1. Fe3CoF8 [Cmmm]: PBE+U calculated largest gap near EF 2.411 eV, calculated HOMO-LUMO energy gap ΔEHL 2.411 eV
2. InSc2AlN4 [P-4m2]: DFT-HSE06 calculated largest gap near EF 2.884 eV, calculated HOMO-LUMO energy gap ΔEHL 2.884 eV
3. Mo3SSe4Te [Cm], P_{Se} (site 1 of 4), site fraction 1/12: DFT-HSE06 calculated largest gap near EF 0.698 eV, calculated HOMO-LUMO energy gap ΔEHL 0.000 eV
4. NaLiTa2O6 [R3], Mg_{Na}, site fraction 1/4: DFT-PBEsol calculated largest gap near EF 3.202 eV, calculated HOMO-LUMO energy gap ΔEHL 0.000 eV
5. YScInN3 [I4mm], neutral N vacancy (next to 1 In, 4 Sc and 1 Y), 30-atom cell: AM05 calculated largest gap near EF 0.524 eV, calculated HOMO-LUMO energy gap ΔEHL 0.000 eV
6. Ge4SSeTe2 [Pm], Se_{i}^{×}, -1.5% biaxial epitaxial strain on (010) (ordered-phase indexing), 32-atom simulation cell: HSE06@PBE (remark: doubtful) calculated largest gap near EF 0.272 eV, calculated HOMO-LUMO energy gap ΔEHL 0.272 eV
7. alpha-quartz SiO2 [P3121], Ga_{Si}, site fraction 1/9: DFT-PBE calculated largest gap near EF 5.108 eV, calculated HOMO-LUMO energy gap ΔEHL 0.000 eV [experiment: undoped SiO2 (α-quartz, P3121): band gap 8.9 eV]
8. BaHgGeSe4 [Ama2], Si_{Ge}, site fraction 1/4: DFT-PBE calculated largest gap near EF 1.382 eV, calculated HOMO-LUMO energy gap ΔEHL 1.382 eV [experiment: undoped BaHgGeSe4 (orthorhombic, Ama2): band gap 2.49 eV]
9. Mg5ZnO6 [Cm], neutral O vacancy (site 5 of 6), 36-atom cell: PBE+D3(BJ) calculated largest gap near EF 1.696 eV, calculated HOMO-LUMO energy gap ΔEHL 1.696 eV
10. ordered W0.5Mo0.5O3 [P4mm], v_{O}^{×} (next to 1 Mo), 32-site supercell: DFT-HSE06 calculated largest gap near EF 1.100 eV, calculated HOMO-LUMO energy gap ΔEHL 0.000 eV
11. GeSi5 [Cm]: r²SCAN+rVV10 calculated largest gap near EF 0.567 eV, calculated HOMO-LUMO energy gap ΔEHL 0.567 eV
12. BaSrHfZrO6 [P4/mmm], v_{Sr}^{×} (site 1 of 2), 40-site supercell: DFT-PBEsol calculated largest gap near EF 3.497 eV, calculated HOMO-LUMO energy gap ΔEHL 0.000 eV
13. AlB7N8 [Cm], v_{B}^{×} (site 3 of 7), 48-site supercell: PBE0 (remark: doubtful: the moment doesn't fit the electron count, so bands are partly filled on this k-mesh) calculated largest gap near EF 2.941 eV, calculated HOMO-LUMO energy gap ΔEHL 0.000 eV, net spin magnetization integrated over the cell 2 μ_B, largest single-site spin moment (m_max) 0.544 μ_B
14. TiGeO4 [Cmmm], Pd_{Ge}, site fraction 1/4: PBE+U calculated largest gap near EF 0.878 eV, calculated HOMO-LUMO energy gap ΔEHL 0.878 eV
15. 2H-SiC [P63mc], C_{i}^{×}, 36-site supercell: DFT-HSE06 (remark: doubtful) calculated largest gap near EF 0.902 eV [experiment: undoped SiC (2H, P63mc): band gap 3.2 eV]
16. Sc3Zn2InO8 [Cm], neutral O vacancy (site 5 of 8), 28-atom cell: PBE0 calculated largest gap near EF 3.139 eV, calculated HOMO-LUMO energy gap ΔEHL 3.139 eV